First-principles data

Compound & System & Method & Remark & Result \\
\hline
the reaction Rh(CH2CHCH2)2* + O* → Rh(CH2CHCH2)* + CH2CH(CH2)O* on Rh(211) & - & harmonic transition-state theory on r2SCAN+rVV10//rev-vdW-DF2 & the same calculation in rev-vdW-DF2 missed its lab check on barriers; the path may rise further; a much lower path may exist; only an estimate, as no saddle converged; the slab's lower magnetic state isn't used & lg(k_f/s⁻¹) at 200 °C, site-normalised, unit coverages -14.5; lg(k_f/s⁻¹) at 300 °C, site-normalised, unit coverages -9.7; lg(k_f/s⁻¹) at 400 °C, site-normalised, unit coverages -6.3; log₁₀(k_−1/s⁻¹), reverse step, per site with θ = 1 for each reacting adsorbate, T = 300 °C -1.4 \\
surface reaction BHOH_ads → BH_ads + OH_ads over Mo(110) & - & harmonic transition-state theory on optB88-vdW//rev-vdW-DF2 & the same calculation in rev-vdW-DF2 missed its lab check on barriers & log10 of the rate constant of the forward reaction in s⁻¹ at 200 °C 3.3; log10 of the rate constant of the forward reaction in s⁻¹ at 300 °C 4.9; log10 of the rate constant of the forward reaction in s⁻¹ at 400 °C 6.1; log₁₀(k_−1/s⁻¹), reverse step, per site with θ = 1 for each reacting adsorbate, T = 300 °C 4.2 \\
reaction Ru(dmbd)(CO)3* → Ru(dmbd)(CO)2* + CO* on Ru(0001) precovered with 5.0 O per nm² & 1.59 nm² cell, dmbd: 2,3-dimethylbutadiene & harmonic transition-state theory on r2SCAN+rVV10//rev-vdW-DF2 & the same calculation in rev-vdW-DF2 missed its lab check on clean surfaces' barriers; may be too fast, as any rise to the separated fragments isn't counted & log10 of the rate constant of the forward reaction in s⁻¹ at 200 °C 12.0; log10 of the rate constant of the forward reaction in s⁻¹ at 300 °C 12.1; log10 of the rate constant of the forward reaction in s⁻¹ at 400 °C 12.3; log10(reaction probability per collision from the gas) at 300 °C, site blocking by the layer ignored 0.0 \\
the reaction CF3CO* → CCF3* + O* on Ir(111) & - & harmonic transition-state theory on optB88-vdW//rev-vdW-DF2 & the same calculation in rev-vdW-DF2 missed its lab check on barriers & log10 of the rate constant of the forward reaction in s⁻¹ at 200 °C -2.1; log10 of the rate constant of the forward reaction in s⁻¹ at 300 °C 0.5; log10 of the rate constant of the forward reaction in s⁻¹ at 400 °C 2.4; log₁₀(k_−1/s⁻¹), reverse step, per site with θ = 1 for each reacting adsorbate, T = 300 °C -3.0 \\